DFT results

Formula	Space group	Functional	DOS(E_F) [per eV per atom]
AsAu₅	No. 38	DFT-r2SCAN	0.25
CaRh₂Y	No. 123	DFT-r2SCAN	0.36
AlCuMg₃RhY₃	No. 174	DFT-r2SCAN	0.84
SnTe₃Ti	No. 62	r²SCAN+rVV10	0.11
Al₃La₂Pt₄	No. 64	DFT-r2SCAN	0.47
LaAuBi	P63/mmc	r²SCAN+rVV10	0.043
B₂CoW₂	No. 71	DFT-r2SCAN	0.47
Ba2Au4Sn3Ge	P-4m2	DFT-r2SCAN	0.42
Ca2NiPt3As4	P-4m2	DFT-r2SCAN	0.51
AuCu₄Zn₄	No. 139	DFT-r2SCAN	0.28
Co₄LaSn₆	No. 121	DFT-r2SCAN	0.47
MnNiP	No. 62	DFT-r2SCAN	0.42
NbPt₁₂Sc₃	No. 123	DFT-r2SCAN	0.46
PrPdSi	P21/c	DFT-r2SCAN	0.39
VRhPt	C2/m	DFT-r2SCAN	0.57
Ru2WGa	Fm-3m	DFT-r2SCAN	0.96
Ca₂GaGe₃Ir₄	No. 115	DFT-r2SCAN	0.39
Y12Co6Bi	Im-3	DFT-r2SCAN	0.53
B₂CoNiY	No. 119	DFT-r2SCAN	0.42
FeHfNi₄	No. 216	DFT-r2SCAN	0.42
AgLa₆Mg	No. 139	DFT-r2SCAN	0.93
Ti3Nb3Ge4	Amm2	DFT-r2SCAN	0.36
Ni₂₄Pt₅	No. 217	DFT-r2SCAN	1.20
Co₃Si₅Tb₂	No. 15	DFT-r2SCAN	0.32